First-principles data

When tetragonal ZrSc2Al in P4/mmm, no. 123 is calculated with GGA-PBEsol, the ΔEf is -0.25 eV/atom.
When trigonal AcF2I in P-3m1, no. 164 (uniaxially strained by -2.4% along [1-100]) is calculated with rVV10 (remark: without LO-TO splitting), the top zone-centre optical mode is 340 cm⁻¹.
When trigonal HgPb3S2Te2 in P3m1, no. 156 is calculated with OFR2, the ΔEf is -0.30 eV/atom.
We ran HSE on monoclinic HgCd3Se2STe in Cm, no. 8 and found that its average distance d_avg from Se to the 4 nearest atoms is 2.677 Å and its average distance d_avg from S to the 4 nearest atoms is 2.592 Å.
We ran r²SCAN on rhombohedral GeSn8C in R3m, no. 160 and found that its lowest Γ-point phonon frequency excluding acoustic modes (imaginary reported as negative) is 27.78 cm⁻¹.
We ran HSE on Cs2TeCl4Br2 in I4/mmm and found that its θD from elastic constants is 114.8 K.
We ran r²SCAN on NbWMo3 in Cmcm and found that its average volume per atom is 16.1 Å³ per atom.
When monoclinic Ga2Au2SSe3 in C2, no. 5 is calculated with GGA-PBEsol, the electron band mass is 0.11 m_e.
We ran r²SCAN on ZrSi2 in Cmmm and found that its room-temperature resistivity is 25.9 uOhm cm. Experiment gives ZrSi2 (Cmcm) a resistivity of 35 μΩ cm.
When rhombohedral cadmium cyanamide in R-3m, no. 166 is calculated with PET-OMat-S (machine-learned potential), the lowest Γ-point phonon frequency excluding acoustic modes (imaginary reported as negative) is 177.5 cm⁻¹.
We ran r²SCAN on NbW in Fd-3m (-3% uniaxial strain along [001], other dimensions held) and found that its average nearest-neighbor distance ⟨dNN⟩ is 2.764 Å, its shortest W–X distance (X in the first shell) is 2.764 Å and its longest W–neighbour distance in the first coordination sphere is 2.764 Å.
We ran r²SCAN on cubic Ga2Ba in Fd-3m, no. 227 and found that its density of states N(E) averaged over approximately EF ± 0.2 eV is 0.542 states/eV per atom, its isotropically averaged Drude plasma energy is 5.440 eV and its product of resistivity and electron mean free path, averaged over directions is 12.71 10⁻¹⁶ Ω m².
When tetragonal PdZr2Hf in P4/mmm, no. 123 is calculated with r²SCAN, the room-temperature resistivity is 44.8 uOhm cm.
We ran GGA-PBEsol on tetragonal Ni4Pt in I4/m, no. 87 (-4.5% strain along [110], no Poisson relaxation) (remark: without LO-TO splitting) and found that its top zone-centre optical mode is 308 cm⁻¹.
When rhombohedral SnSrAg2Cl6 in R3, no. 146 is calculated with r²SCAN+SOC, the average volume per atom is 27.7 Å³ per atom.
When monoclinic sodium hafnate in C2/c, no. 15 is calculated with GGA-PBEsol (remark: without LO-TO splitting), the top zone-centre optical mode is 711 cm⁻¹.